## 1T-TiCl2
HSE06+D3 results
frequency of the strongest Raman line in HSE06: 255 cm⁻¹
scattering efficiency of the strongest Raman line above 50 cm⁻¹ in HSE06: 104.3 10⁻⁹ per cm and steradian
scattering efficiency of all the Raman lines above 50 cm⁻¹, longitudinal ones aside, in HSE06: 117.9 10⁻⁹ per cm and steradian
share of the strongest Raman line in the spectrum's area, in HSE06: 88 %
highest vibration at Γ, without the longitudinal shift, in HSE06: 301 cm⁻¹

## perovskite YGaO3
HSE results
remark: with a line 75% as strong at 269 cm⁻¹
frequency of the strongest Raman line in HSE06: 513 cm⁻¹